{"compound": "SnSi5", "space_group": "P3m1", "method": "LDA", "bulk modulus K [GPa]": 83}
{"compound": "Ge3Si3N8", "space_group": "R3", "system": "-4.5% biaxial strain in the (0001) plane", "method": "GLLB-SC", "me* [m₀]": 0.36}
{"compound": "SrPbCl4", "space_group": "R-3m", "method": "PET-MAD-S 1.6 (machine-learned potential)", "G_VRH [GPa]": 13.64, "Hill-averaged Young's modulus [GPa]": 36.84, "second-order elastic constant C11 [GPa]": 58.31, "second-order elastic constant C12 [GPa]": 29.77, "second-order elastic constant C13 [GPa]": 34.96, "second-order elastic constant C33 [GPa]": 52.67}
{"compound": "SnCu2O4", "space_group": "Fd-3m", "method": "PBE", "mean atomic volume [Å3/atom]": 11.8}